Calculated properties

Task: estimate the an independent-particle absorption spectrum (r2SCAN, shifted to HSE06's gap) result for NaIn₂GaSe₃ (Pnnm).
Answer: computed absorption onset relative to the band gap 0.07 eV, birefringence at a wavelength of 589 nm 0.423 and real refractive index (589 nm) 3.48

Q: What does HSE06 give for HfW₂O₈ (P3̄m1)?
A: The enthalpy of formation is -2.53 eV/atom.

Task: estimate the r2SCAN result for CrB₄ (Immm).
Answer: crystal density 4.30 g/cm³, E_hull (compound itself excluded from the hull) 9 meV/atom, cohesion energy 5.91 eV/atom and electronic density of states at the Fermi level N(EF) 0.09 per eV per atom
As measured, CrB4 (Pnnm) has a density of 4.25 g/cm³ (theoretical density).

Task: estimate the r2SCAN+U result for Na₄Cu₂MnTiO₈ (P1̄).
Answer: enthalpy of formation -1.91 eV/atom